DFT results

DFT-r2SCAN gives InAlAs2 (R3m) a ρ of 4.74 g cm⁻³, an E_compound − E_competing phases of 27 meV per atom and a cohesive energy per atom of 3.41 eV/atom.

DFT-r2SCAN predicts that Zn2Ti (P6/mmm, no. 191) has a ρ of 6.62 g cm⁻³, an E_compound − E_competing phases of 54 meV per atom, a cohesive energy per atom of 2.77 eV/atom and a DOS at the Fermi level of 0.60 per eV per atom.

DFT-PBEsol gives TlRh6NdB2 (Fm-3m, no. 225) a ρ of 11.38 g cm⁻³ and a DOS at the Fermi level of 0.84 per eV per atom.

r²SCAN+rVV10 predicts that CsBaSb (Pnma) has a ρ of 4.59 g cm⁻³, an E_compound − E_competing phases of -42 meV per atom and a cohesive energy per atom of 2.95 eV/atom.